First-principles data

IrNbNi2 (010) (Cmcm) (spin-restricted) was studied in r²SCAN, where its E_surf equals 2.53 J m⁻². The (010) surface of NiRhSb6 (C2/m) (no spin) was studied in PBEsol, where its E_surf equals 0.74 J m⁻². Within r²SCAN, SiTe (01-15) (R3m) is found to have an E_surf of 0.22 J m⁻². Within r²SCAN, ErPdSn (11-21) (P-62m) is found to have an E_surf of 1.11 J m⁻². Within r²SCAN, In4Rh2Sc5 (120) (Pbam) is found to have an E_surf of 1.37 J m⁻². CuGaO3SSr2 (101) (P4/nmm) was studied in r²SCAN, where its E_surf equals 0.93 J m⁻². Within r²SCAN, IrTiZn (11-22) (P6_3/mmc) is found to have an E_surf of 1.67 J m⁻². cubic MnO3Sr (110) was studied in r²SCAN, where its E_surf equals 1.36 J m⁻². Bi31O32OsSe16 (001) (P4mm) was studied in r²SCAN, where its E_surf equals 0.32 J m⁻². Na2O4Te (101) (Pbcn) was studied in r²SCAN, where its E_surf equals 0.71 J m⁻². I3LiPb (201) (P2_1/m) was studied in r2SCAN+rVV10, where its E_surf equals 0.20 J m⁻². The (010) surface of NbCoB3 (Cmcm) (no spin) was studied in r²SCAN, where its E_surf equals 2.65 J m⁻².